Simulation summary

RPBE predicts that the PtNi2Si(201) surface (P4/mbm) has a ΔE_H (RPBE) of -0.45 eV, a ΔE_S (RPBE) of -1.222 eV and a difference in energy of adsorption (H minus S) at the GGA-RPBE level of 0.78 eV.
r2SCAN meta-GGA predicts that Ga2Ni4Ti3 (R-3m) has a net spin moment of 0.00 μ_B/atom.
HSE06 hybrid DFT gives CuLaS2 (P21/c) a theoretical smallest direct gap of 2.19 eV and a theoretical Eg^SOC of 2.19 eV.
RPBE gives the (311) surface of MnV2O4 (Fd-3m) (slab: large) a ΔE_N (RPBE) of -1.29 eV.
r2SCAN meta-GGA gives the Zr3MgN(100) surface (Pm-3m) a specific surface energy of 1.63 J m⁻².
r2SCAN meta-GGA gives the Al3CoGd3Si2(10-10) surface (P-62m) a specific surface energy of 1.37 J m⁻².
r2SCAN meta-GGA gives SnMgAg2Te4 (I-42m) a ΔEf of -0.38 eV atom⁻¹.
r2SCAN meta-GGA gives the AlTi2Si3(113) surface (Amm2) (slab: large) a H adsorption energy (r2SCAN) of -0.44 eV.
r²SCAN+U gives Mo12VIn11O48 (Cmmm) a ΔEf of -1.98 eV atom⁻¹.
r²SCAN+rVV10 gives ZrCu2Sr2Se5 (C2/m) a modulus of elasticity in shear of 30 GPa and a Young's modulus of 76 GPa.
r²SCAN+rVV10 predicts that LiZnGaSe3 (Cm) has a hydrogenic donor binding energy of 41.4 meV, a donor Bohr radius of 20.3 angstrom and a total (electronic + ionic) dielectric constant ε0 for screening of a point charge of 8.6.
RPBE against the same mixture relaxed again gives TaGe (P213) (compare: mixture) a RPBE energy relative to the mixture of competing phases of -1 meV atom⁻¹.
r2SCAN meta-GGA predicts that the AuPO4(11-1) surface (C2/c) has an ionization potential (IP) of 7.94 eV.
a learned potential, on slabs that it relaxed and DFT didn't gives ordered In0.25Ga0.75N (Cm) a Wulff-averaged surface energy from slabs optimized by a machine learning interatomic potential without DFT relaxation of 2.10 J m⁻², an area fraction of the dominant facet family in the Wulff shape (MLIP-relaxed slabs, no DFT relaxation) of 29 %, a Wulff shape flatness (MLIP-relaxed slabs, no DFT relaxation) of 1.06, an elongation of the Wulff polyhedron based on surface slabs relaxed by a machine-learned force field instead of DFT of 1.28 and an ECS sphericity from MLFF-relaxed slabs without DFT relaxation of 0.92.
r²SCAN+rVV10 gives Cs2K2OBr2 (I4/mmm) a mass density of 3.57 g/cm³, a formation energy ΔEcp relative to the most competing phases of -8 meV atom⁻¹ and a crystal binding energy relative to isolated atoms of 3.02 eV atom⁻¹.
HSE06 hybrid DFT predicts that Sn2Al2Ca2O9 (Pbcn) has a theoretical energy band gap of 4.84 eV.